r²SCAN+U predicts that F7MnNa3 [Cm, #8] has a field gradient Vzz (Mn) of 2.03 ×10²¹ V/m², a field gradient's asymmetry (Mn) of 0.53, a quadrupole coupling size (Mn) of 16.2 MHz and a highest NQR line (Mn) of 4.62 MHz.

r²SCAN+rVV10 shifted to the HSE06 gap predicts that AlCl4 [P-1, #2] has an onset of direct absorption at 1 per μm of 5.44 eV, a theoretical onset above band gap of 0.94 eV, an onset of direct absorption at 10 per μm of 5.51 eV, a direct absorption at 589 nm of 0.00 per μm and an efficiency of an ideal solar cell 0.5 μm thick by direct absorption of 0.0 %.

r²SCAN+rVV10 predicts that Bi2GeLa7N2 [I4/mmm, #139] has an interband ε2 (3 eV) of 11 and an interband ε2 (5 eV) of 8.6.

HSE06 gives Tl2NbBr2Cl4 [C2/m] a theoretical band gap of 1.46 eV.

r²SCAN gives CrGaO6Pd [P42nm, #102] a theoretical band gap of 0.12 eV.

r²SCAN gives Zr13Zn2 [P-1] a states at the Fermi level of 0.84 per eV per atom.

r²SCAN predicts that AgAlTi [Cmcm, #63] has a mean Bader charge (Ti) of 0.92 e, a mean Bader charge (Ag) of -0.90 e and a mean Bader charge (Al) of -0.02 e.

r²SCAN gives Sr2Mg4InGe3 [P-4m2] a reflectance (450 nm) of 49 %, a reflectance (550 nm) of 41 %, a reflectance (633 nm) of 39 % and a reflectance (650 nm) of 39 %.